Rb2ZnGeS4 [I-42m] | optB86b-vdW | theoretical smallest direct gap 2.674 eV
monoclinic YCuSnSe2S [No. 9], +1.2% equibiaxial strain in (100) | HSE06 hybrid DFT | theoretical smallest direct gap 2.236 eV
ZrPt3S8 [P-3m1] | BEEF-vdW (remark: doubtful: it relaxed to a cell whose proportions differ from the given one's by over 8%) | theoretical smallest direct gap 1.087 eV
tetragonal Zn2SiO4 [No. 121] | HSE06 hybrid DFT | theoretical smallest direct gap 5.152 eV | hole mass (harmonic mean over directions) 1.700 m_e [expt.: Zn2SiO4 (willemite, R-3): band gap 5.4 eV]
orthorhombic CsSnH [No. 40] | HSE06 hybrid DFT | theoretical smallest direct gap 1.131 eV
B1 PbSe, uniaxial ε_[111] = -3.6%, ε⊥ = 0 | HSE06 hybrid DFT | theoretical smallest direct gap 0.620 eV | energy relative to the unstrained cell 9.280 meV/atom | uniaxial stress, positive in tension -2.847 GPa [expt.: unstrained PbSe (rocksalt, Fm-3m): smallest direct gap 0.29 eV (300 K)]
K2PbSe2O8 [R-3m], -2.4% biaxial strain in the (11-20) plane, other dimensions held | r2SCAN meta-GGA | theoretical smallest direct gap 4.832 eV
2H-AuAlO2 [No. 194] | HSE12s | theoretical smallest direct gap 2.748 eV
rhombohedral YWN3 [No. 161] | HSE06 hybrid DFT | theoretical smallest direct gap 2.598 eV
rhombohedral InAlPAs [No. 160] | HSE06 hybrid DFT | theoretical smallest direct gap 2.063 eV
rhombohedral Zr3SeS5 [No. 146] | HSE06+D3(BJ) | theoretical smallest direct gap 1.946 eV
rhombohedral Sc2InAlN4 [No. 160], +0.75% equibiaxial strain in (0001) | mBJ | theoretical smallest direct gap 2.522 eV